Calculated properties

r2SCAN+rVV10 predicts that YbAu4 in I4/m has a crystallographic density D_x of 17.13 g/cm3, an energy above the convex hull of competing phases of -6 meV atom⁻¹ and a DOS at E_F of 0.98 per eV per atom.
r2SCAN+rVV10 predicts that YTiSi in P4/nmm (no spin) has a crystallographic density D_x of 4.46 g/cm3, a cohesive energy E_c of 5.42 eV atom⁻¹ and a DOS at E_F of 0.971 per eV per atom.
r²SCAN predicts that CaPtAl6 in P4/mmm has a crystallographic density D_x of 4.26 g/cm3, an energy above the convex hull of competing phases of 25 meV atom⁻¹, a cohesive energy E_c of 4.19 eV atom⁻¹ and a DOS at E_F of 0.31 per eV per atom.
r²SCAN predicts that Sr2SnO4 in Cmce has a crystallographic density D_x of 5.71 g/cm3, an energy above the convex hull of competing phases of -10 meV atom⁻¹ and a cohesive energy E_c of 5.24 eV atom⁻¹.
r²SCAN predicts that Ba4O3 in Pm-3m has a crystallographic density D_x of 5.74 g/cm3, an energy above the convex hull of competing phases of 85 meV atom⁻¹, a cohesive energy E_c of 4.67 eV atom⁻¹ and a DOS at E_F of 0.30 per eV per atom.
r²SCAN gives Sr3CuAu2 in Pnma a crystallographic density D_x of 6.81 g/cm3, an energy above the convex hull of competing phases of 7 meV atom⁻¹, a cohesive energy E_c of 3.26 eV atom⁻¹ and a DOS at E_F of 0.45 per eV per atom.
r2SCAN+rVV10 predicts that Li2Pd2Al in R-3m has a crystallographic density D_x of 6.15 g/cm3, an energy above the convex hull of competing phases of 48 meV atom⁻¹, a cohesive energy E_c of 3.76 eV atom⁻¹ and a DOS at E_F of 0.33 per eV per atom.
HSE06+D3 gives LaGaSe2 in Cmcm a crystallographic density D_x of 5.78 g/cm3 and an energy above the convex hull of competing phases of 92 meV atom⁻¹.